Computed values

Formula  Symmetry  Case  Method  Remark  Surface energy [J/m2]
NaBTiO4  I-4  (100) surface, 7.4 Å film  HISS  doubtful: it includes the strain energy of another functional's geometry  2.01
MgPd6Ag5(010) surface  Cmmm, #65  6.0 Å slab  MS0  doubtful: it includes the strain energy of another functional's geometry  1.31